Computed values

## Sn2PtS4Se2 (space group P3m1, #156), pressurized to 4 GPa
PBE+D3(BJ) results
dilatation ΔV/V: -8.435 %

## 2H-indium arsenide, pressurized to 2 GPa
PBE results
dilatation ΔV/V: -3.716 %

## AgIn2 (space group R3m, #160), pressurized to 1 GPa
PBE results
dilatation ΔV/V: -2.234 %

## CoRhAs (space group P-62m, #189), pressurized to 4 GPa
PBEsol results
dilatation ΔV/V: -1.859 %

## In2GaAlS6 (space group P-6m2, #187), pressurized to 0.5 GPa
PBEsol results
dilatation ΔV/V: -0.593 %

## CdSn3S4 (space group P4mm, #99), pressurized to 2 GPa
rev-vdW-DF2 results
dilatation ΔV/V: -7.529 %

## LaPd2In (space group P63/mmc, #194), pressurized to 4 GPa
r2SCAN results
dilatation ΔV/V: -4.008 %

## Lu2ScAlO6 (space group I4/m, #87), pressurized to 16 GPa
r2SCAN results
dilatation ΔV/V: -6.891 %

## h-MgO (space group P63/mmc), at 12 GPa
PBEsol results
dilatation ΔV/V: -7.555 %

## PbSiP2 (space group P3m1), at 8 GPa
PBE+D3(BJ) results
dilatation ΔV/V: -16.37 %

## vanadium(III) chloride (VCl3) (space group R-3, #148), pressurized to 2 GPa
PBE+D3(BJ) results
dilatation ΔV/V: -7.489 %

## Co2PCl (space group R3m), at 2 GPa
rev-vdW-DF2 results
dilatation ΔV/V: -4.426 %

## ZrOs2 (space group P63/mmc), at 4.5 GPa
r2SCAN results
dilatation ΔV/V: -1.525 %

## TiAgAl2 (space group P4/mmm, #123), pressurized to 3 GPa
PBE results
dilatation ΔV/V: -2.575 %

## MgZn2O3 (space group P63mc, #186), pressurized to 12 GPa
r2SCAN results
dilatation ΔV/V: -6.975 %

## YSbTe4 (space group P-6m2, #187), pressurized to 4.5 GPa
PBE results
dilatation ΔV/V: -11.26 %

## HfSi3C4 (space group P3m1, #156), pressurized to 10 GPa
r2SCAN results
dilatation ΔV/V: -4.511 %

## delafossite ScCuO2 (space group R-3m), at 6 GPa
PBEsol results
dilatation ΔV/V: -3.875 %

## Sc3Si2N3O4 (space group I-4m2, #119), pressurized to 10 GPa
r2SCAN results
dilatation ΔV/V: -3.611 %

## Ge4S2SeTe (space group I-4m2), at 8 GPa
PBE results
dilatation ΔV/V: -10.54 %

## YCuOS (space group Pmm2, #25), pressurized to 10 GPa
PBEsol results
dilatation ΔV/V: -8.349 %

## Ga5AlSb6 (space group P3m1), at 1.5 GPa
r2SCAN results
dilatation ΔV/V: -2.561 %

## Ag3Au3Sb2 (space group R3m), at 8 GPa
PBEsol results
dilatation ΔV/V: -5.910 %

## Ag2CuSn (space group P3m1, #156), pressurized to 20 GPa
r2SCAN results
dilatation ΔV/V: -14.33 %

## Al3BN4 (space group P3m1, #156), pressurized to 4 GPa
LDA results
dilatation ΔV/V: -1.661 %

## BaAl2ZrO6 (space group R32, #155), pressurized to 4 GPa
PBEsol results
dilatation ΔV/V: -2.170 %

## TiNbO4 (space group P-4m2), at 1.5 GPa
PBEsol results
dilatation ΔV/V: -0.857 %

## ZnGe4S5 (space group I4/mmm, #139), pressurized to 6 GPa
PBEsol results
dilatation ΔV/V: -7.351 %

## TaNbN2 (space group P-6m2), at 6 GPa
PBEsol results
dilatation ΔV/V: -1.630 %

## Sr2Hg2CTe (space group P-6, #174), pressurized to 1.5 GPa
PBE results
dilatation ΔV/V: -3.760 %

## Pb5C4Ge (space group R3m, #160), pressurized to 6 GPa
LDA results
dilatation ΔV/V: -6.147 %

## hexagonal tungsten trioxide (space group P6/mmm, #191), pressurized to 6 GPa
PBEsol results
dilatation ΔV/V: -3.055 %